tetragonal Al3PtCoNi [P4mm, No. 99] was studied in vdW-DF2, where its near-Fermi-level density of states (DOS, window half-width ≈ 0.2 eV) equals 0.490 states/eV per atom.
cubic AuTm [Pm-3m, No. 221] (at the lattice parameters of TmHg) was studied in DFT (PBE) (remark: doubtful: the average over energy may be far from the value at the Fermi level itself, and can even change the other way), where its near-Fermi-level density of states (DOS, window half-width ≈ 0.2 eV) equals 4.250 states/eV per atom, its mean Fermi speed equals 1.210 10⁵ m/s and its spin polarization around the Fermi energy equals -83.17 %.
Within DFT-LDA, orthorhombic NiFeB2 [Pmn2_1, No. 31] (biaxially strained by +2.4% in the (001) plane) (remark: doubtful) is found to have a near-Fermi-level density of states (DOS, window half-width ≈ 0.2 eV) of 0.416 states/eV per atom.
Within DFT (PBEsol), trigonal Al2TiScO6 [P-3m1, No. 164] is found to have a near-Fermi-level density of states (DOS, window half-width ≈ 0.2 eV) of 0.184 states/eV per atom, a spin polarization around the Fermi energy of 99.67 % and a maximum local spin moment of 0.849 Bohr magnetons.
rhombohedral CuGaInO4 [R3m, No. 160] (uniaxially strained by -2% along [0001]) was studied in DFT (PBEsol), where its near-Fermi-level density of states (DOS, window half-width ≈ 0.2 eV) equals 0.240 states/eV per atom, its spin polarization around the Fermi energy equals -89.66 %, its maximum local spin moment equals 0.614 Bohr magnetons, its strain energy equals 1.647 meV/atom and its tension-positive uniaxial stress equals -2.812 GPa.
B2 MoW (uniaxially strained by -1.5% along [111]) was studied in DFT-LDA, where its near-Fermi-level density of states (DOS, window half-width ≈ 0.2 eV) equals 0.532 states/eV per atom, its strain energy equals 3.890 meV/atom and its tension-positive uniaxial stress equals -5.446 GPa.
Within WC, Sr2MnS4 [I4/mmm] is found to have a near-Fermi-level density of states (DOS, window half-width ≈ 0.2 eV) of 0.444 states/eV per atom, a spin polarization around the Fermi energy of 38.71 % and a maximum local spin moment of 2.892 Bohr magnetons.
tetragonal VCuRbN2 [P-4m2, No. 115] was studied in vdW-DF-cx, where its near-Fermi-level density of states (DOS, window half-width ≈ 0.2 eV) equals 0.373 states/eV per atom, its spin polarization around the Fermi energy equals 62.79 % and its maximum local spin moment equals 0.955 Bohr magnetons.